Computed values

crystal, space group, functional, result
PtRuMoW, Pmmm, MS2, mean density of states in a window of roughly ±0.2 eV centred on EF 0.551 states/eV per atom; mean magnitude of the group velocity on the Fermi surface 5.967 10⁵ m/s
NiMoZrHf, P4mm, DFT (PBEsol), mean density of states in a window of roughly ±0.2 eV centred on EF 0.870 states/eV per atom; mean magnitude of the group velocity on the Fermi surface 3.381 10⁵ m/s; Hill shear modulus 54.25 GPa; polycrystalline Young's modulus (Hill) 146.1 GPa; C11 248.2 GPa; C12 136.3 GPa